DFT results

SiC [P63mc], interstitial N at the C core of the basal 90° Shockley partial, 4H polytype, Burgers vector 1/3⟨1-100⟩, line along ⟨11-20⟩, glide plane (0001), core structure: glide set, with the single-period reconstruction, one defect per 12.3 Å of line by DFT-r2SCAN (remark: not checked against measurements) => transition level above the bulk valence band (+1/0, at the core) 1.53 eV, transition level above the bulk valence band (+3/+1, in the bulk) 0.36 eV, transition level above the bulk valence band (+1/0, in the bulk) 0.58 eV, transition level above the bulk valence band (0/-1, in the bulk) 1.67 eV
GaAs [F-43m], interstitial O at the Ga core of the 90° Shockley partial, Burgers vector 1/6⟨112⟩, line along ⟨110⟩, glide plane (111), core structure: glide set, with the double-period reconstruction, one defect per 16.0 Å of line by DFT-r2SCAN (remark: not checked against measurements; includes the potential of a charged line, which depends on the cell) => transition level above the bulk valence band (+2/0, at the core) 0.52 eV